Calculated properties

Q: What does r²SCAN give for Hf$_2$AuC (space group #63)?
A: The mean imaginary part of the interband dielectric function from 800 to 2500 nm is 30.

Task: estimate the r2SCAN+rVV10 result for Y$_8$Si$_3$PTe$_3$ (space group #166).
Answer: mean imaginary part of the interband dielectric function from 800 to 2500 nm 10

Q: What does r²SCAN give for MgAu5 (space group P-62m)?
A: The mean imaginary part of the interband dielectric function from 800 to 2500 nm is 34.

Task: estimate the r²SCAN result for ScHf3Ge4 (space group Pm).
Answer: mean imaginary part of the interband dielectric function from 800 to 2500 nm 30

Q: What does r²SCAN give for ZrRhIrIn (space group #119)?
A: The mean imaginary part of the interband dielectric function from 800 to 2500 nm is 15.

Q: What does r²SCAN give for MnNi$_6$Al (space group #123)?
A: The mean imaginary part of the interband dielectric function from 800 to 2500 nm is 33.

Task: estimate the r2SCAN+rVV10 result for ThSe (space group #225).
Answer: mean imaginary part of the interband dielectric function from 800 to 2500 nm 29

Task: estimate the r²SCAN result for Y$_2$AlGe$_2$ (space group #71).
Answer: mean imaginary part of the interband dielectric function from 800 to 2500 nm 19

Q: What does r²SCAN give for Ti$_3$Ta$_2$B$_6$ (space group #65)?
A: The mean imaginary part of the interband dielectric function from 800 to 2500 nm is 24.

Task: estimate the r²SCAN result for LaMg$_2$Zn$_2$In$_2$ (space group #166).
Answer: mean imaginary part of the interband dielectric function from 800 to 2500 nm 24

Q: What does r²SCAN give for Fe5Co3 (space group Cmmm)?
A: The mean imaginary part of the interband dielectric function from 800 to 2500 nm is 28.

Task: estimate the r²SCAN result for Gd$_2$PtAl$_6$Si$_4$ (space group #166).
Answer: mean imaginary part of the interband dielectric function from 800 to 2500 nm 18

Q: What does r²SCAN give for Ta$_2$Co$_3$Ni$_3$ (space group #47)?
A: The mean imaginary part of the interband dielectric function from 800 to 2500 nm is 32.

Q: What does r²SCAN give for ScRh6Ge4 (space group P-6m2)?
A: The mean imaginary part of the interband dielectric function from 800 to 2500 nm is 39.

Q: What does r²SCAN give for TaSeS$_2$ (space group #62)?
A: The mean imaginary part of the interband dielectric function from 800 to 2500 nm is 8.3.

Task: estimate the r²SCAN result for Pr$_2$Ru$_3$Ge$_5$ (space group #72).
Answer: mean imaginary part of the interband dielectric function from 800 to 2500 nm 29

Task: estimate the r²SCAN result for BaNi2P4 (space group Immm).
Answer: mean imaginary part of the interband dielectric function from 800 to 2500 nm 17

Q: What does r²SCAN give for HfIrZn (space group Cmcm)?
A: The mean imaginary part of the interband dielectric function from 800 to 2500 nm is 21.

Task: estimate the r²SCAN result for HfZr$_2$Ir$_2$In$_3$ (space group #38).
Answer: mean imaginary part of the interband dielectric function from 800 to 2500 nm 42

Task: estimate the r²SCAN result for La$_2$YGa$_4$ (space group #71).
Answer: mean imaginary part of the interband dielectric function from 800 to 2500 nm 25

Task: estimate the r²SCAN result for TiRh$_6$In$_5$ (space group #65).
Answer: mean imaginary part of the interband dielectric function from 800 to 2500 nm 26

Q: What does r²SCAN give for MgRhBi (space group #216)?
A: The mean imaginary part of the interband dielectric function from 800 to 2500 nm is 20.

Q: What does r²SCAN give for ScZrAs2 (space group R-3m)?
A: The mean imaginary part of the interband dielectric function from 800 to 2500 nm is 8.5.

Q: What does r²SCAN give for Ba$_2$InSi (space group #38)?
A: The mean imaginary part of the interband dielectric function from 800 to 2500 nm is 14.

Task: estimate the r²SCAN result for Ti4SnC2Sb (space group P-6m2).
Answer: mean imaginary part of the interband dielectric function from 800 to 2500 nm 35

Task: estimate the r²SCAN result for ordered LaIn$_{1.5}$Ga$_{0.5}$ (space group #69).
Answer: mean imaginary part of the interband dielectric function from 800 to 2500 nm 19

Q: What does r²SCAN give for MgCoAl4 (space group Pmma)?
A: The mean imaginary part of the interband dielectric function from 800 to 2500 nm is 34.

Q: What does r²SCAN give for MgRuIn (space group #63)?
A: The mean imaginary part of the interband dielectric function from 800 to 2500 nm is 19.

Q: What does r²SCAN give for TiNiAs$_2$ (space group #62)?
A: The mean imaginary part of the interband dielectric function from 800 to 2500 nm is 34.

Task: estimate the r²SCAN result for Ta$_2$NiP (space group #11).
Answer: mean imaginary part of the interband dielectric function from 800 to 2500 nm 29

Task: estimate the r²SCAN result for Sc4CS (space group Imma).
Answer: mean imaginary part of the interband dielectric function from 800 to 2500 nm 22

Task: estimate the r²SCAN result for Mn3Fe (space group I4/mmm).
Answer: mean imaginary part of the interband dielectric function from 800 to 2500 nm 35